| Formula | Space group | Case | Theory | Remark | Result |
|---|---|---|---|---|---|
| MgMoN2 | P63/mmc | Ir substituting for Mo, 1 in 8 | HSE06 | - | computed HOMO-LUMO gap 0.000 eV |
| In$_3$Al$_2$P$_4$Sb | R3m | - | r²SCAN+D4 | - | m$_e$* 0.12 mₑ |
| Hf$_3$TiS$_4$Se$_4$ | - | 2D form | optB88-vdW | - | ionization potential 6.01 eV |
| Sr$_2$ScSbO$_6$ | P2$_1$/c | (010)-oriented surface, 8.5 Å thin film | PET-OMAD-S (machine-learned potential) | - | specific surface energy 1.32 J m⁻² |
| SrAgIn | P-62m | (10-10) surface, 13.5 Å film | HISS | - | mean density of states in a window of roughly ±0.2 eV centred on E$_F$ 0.507 states/eV per atom |
| Ti$_2$IrRh$_9$ | P4/mmm | - | PBEsol | - | mean density of states in a window of roughly ±0.4 eV centred on E$_F$ 0.894 states/eV per atom |
| YNi$_6$Ge$_6$ | P6/mmm | (10$\bar{1}$1)-oriented surface, 3.8 Å thin film | HSE06 | doubtful: it includes the strain energy of another functional's geometry | specific surface energy 1.43 J m⁻² |
| Rh$_4$CoAl$_5$ | P4/mmm | (110)-oriented surface, 8.3 Å thin film | r²SCAN | - | work function Φ 4.85 eV |
| V$_3$PdCu | I4mm | (110)-oriented surface, 6.4 Å thin film | r²SCAN | - | specific surface energy 2.32 J m⁻² |
| Na$_2$Li$_2$V$_4$SeS$_7$ | Cm | - | r²SCAN | - | heat of formation -1.25 eV/atom |
| AgAuCdO$_4$ | P$\bar{1}$ | - | DD-r²SCANH | - | computed band gap 2.04 eV |
| SrCa$_5$O$_6$ | C2/m | (010)-oriented surface, 10.3 Å thin film | r²SCAN+D3(BJ)-ATM | - | ionization potential 3.85 eV |
| ZrRuIn | Cmcm | - | PBEsol | - | θ$_D$^el 315.9 K |
| CaBi$_2$O$_4$ | C2/m | (001)-oriented surface, 12.2 Å thin film | r²SCAN+rVV10 | - | specific surface energy 0.39 J m⁻² |
| MgSc$_2$Zn | P4mm | - | AM05 | doubtful: it includes the strain energy of another functional's geometry | heat of formation -0.09 eV/atom |
| Rh$_7$Ni$_2$ | P$\bar{3}$1m | (0001)-oriented surface, 12.8 Å thin film | vdW-DF-C09 | - | magnetic moment 0.30 μB per atom |
| TaRh3 | - | (111) film, about 11 Å thick, with Zn for the outermost Rh | r²SCAN | - | work function Φ 4.73 eV |
| In$_3$Ga$_2$As$_3$Sb$_2$ | Imm2 | - | PET-MAD-S 1.6 (machine-learned potential) | - | θ$_D$^el 240.7 K |
| CoNiAl6 | P-6m2 | Zn substituting for Al (next to 3 Ni), 4.17% Zn | PBEsol | - | mean density of states in a window of roughly ±0.4 eV centred on E$_F$ 0.320 states/eV per atom |
| In3Ga3Se8 | R-3m | neutral Ga-on-Se antisite (next to 1 Ga and 3 In), 28-atom cell, from the pure elements | AM05 | doubtful: it includes the strain energy of another functional's geometry | defect formation enthalpy ΔH$_f$ 1.55 eV |
| Al$_2$B$_2$P$_3$As | P3m1 | (11$\bar{2}$0)-oriented surface, 8.8 Å thin film | PBEsol | - | ionization potential 5.09 eV |
| Sr$_2$PdAg | Fm$\bar{3}$m | (110)-oriented surface, 13.2 Å thin film | r²SCAN | - | computed band gap 0.00 eV |
| Pb$_2$SeTe | Pm | As$_{Te}$ (site 3 of 3), site fraction 1/6 | LDA | doubtful | substitution energy 0.84 eV |
| Y2RhCoC | P4/mmm | neutral Rh-on-Co antisite, 30-atom cell | MS1 | - | mean density of states in a window of roughly ±0.4 eV centred on E$_F$ 0.595 states/eV per atom |